Calculated properties

| formula | symmetry | method | area-weighted surface energy of the Wulff shape (MLIP-relaxed slabs, no DFT relaxation) [J/m2] | relative area of the predominant {hkl} family on the equilibrium crystal shape (ECS), from MLIP-optimized slabs without DFT reoptimization [%] | flatness of the Wulff polyhedron based on surface slabs relaxed only with a machine-learned force field | Wulff shape elongation (MLIP-relaxed slabs, no DFT relaxation) | Wulff shape sphericity (MLIP-relaxed slabs, no DFT relaxation) |
|---|---|---|---|---|---|---|---|
| Ca4Al6O13 | I-43m | a learned potential, on slabs that it relaxed and DFT didn't | 1.56 | 51 | 1 | 1 | 0.98 |